{"compound": "gas-phase dissociation SiMe2(OEt)⁻ → SiMe2⁻ + OEt", "method": "ωB97M-V//ωB97X-D3(BJ)", "remark": "not checked against measurements; a structure keeps a stray imaginary mode", "0 K dissociation energy [eV]": 4.29}
{"compound": "gas-phase dissociation Ru(allyl)2(CO)⁻ → Ru(allyl)(CO) + allyl⁻", "method": "ωB97M-V//ωB97X-D3(BJ)", "remark": "not checked against measurements", "0 K dissociation energy [eV]": 3.09}
{"compound": "gas-phase Cl-loss channel [WOCl₄]⁺ → [WOCl₃]⁺ + Cl", "method": "ωB97M-V//ωB97X-D3(BJ)", "remark": "not checked against measurements", "0 K dissociation energy [eV]": 0.53}
{"compound": "gas-phase dissociation CH2=CMeCOOMe⁻ → CH3C(CH2)CO + OCH3⁻", "system": "parent molecule: methyl methacrylate", "method": "ωB97M-V//ωB97X-D3(BJ)", "remark": "not checked against measurements; the ion is at best metastable", "0 K dissociation energy [eV]": 2.55}
{"compound": "gas-phase dissociation ZnCl(NMe2)⁺ → ZnCl⁺ + NMe2", "method": "ωB97M-V//ωB97X-D3(BJ)", "remark": "not checked against measurements", "0 K dissociation energy [eV]": 3.80}
{"compound": "gas-phase decomposition of the TaF(OH)⁻ anion to OH⁻ and neutral TaF", "method": "ωB97M-V//ωB97X-D3(BJ)", "remark": "not checked against measurements; a ground state's spin is unsure", "0 K dissociation energy [eV]": 4.73}
{"compound": "the gas-phase dissociation MoCl3(PMe3)2⁺ → MoCl3(PMe3) + PMe3⁺", "method": "ωB97M-V//ωB97X-D3(BJ)", "remark": "not checked against measurements; a ground state's spin is unsure", "0 K dissociation energy [eV]": 3.18}
{"compound": "the gas-phase dissociation ZnCl(hmds)⁺ → ZnCl⁺ + hmds", "system": "hmds: bis(trimethylsilyl)amido", "method": "ωB97M-V//ωB97X-D3(BJ)", "remark": "not checked against measurements", "0 K dissociation energy [eV]": 4.51}
{"compound": "gas-phase dissociation SiF2(OEt)⁺ → SiF2⁺ + OEt", "method": "ωB97M-V//ωB97X-D3(BJ)", "remark": "not checked against measurements; a structure keeps a stray imaginary mode", "0 K dissociation energy [eV]": 5.80}
{"compound": "gas-phase dissociation CuCl(py)⁻ → CuCl⁻ + pyridine", "system": "py: pyridine", "method": "ωB97M-V//ωB97X-D3(BJ)", "remark": "not checked against measurements", "0 K dissociation energy [eV]": 1.39}
{"compound": "gas-phase dissociation Ru(acac)3⁺ → Ru(acac)2⁺ + acac", "system": "acac: acetylacetonato", "method": "ωB97M-V//ωB97X-D3(BJ)", "remark": "not checked against measurements", "0 K dissociation energy [eV]": 3.05}
{"compound": "the gas-phase dissociation SiF(OH)3⁺ → SiF(OH)2⁺ + OH", "method": "ωB97M-V//ωB97X-D3(BJ)", "remark": "not checked against measurements", "0 K dissociation energy [eV]": 1.84}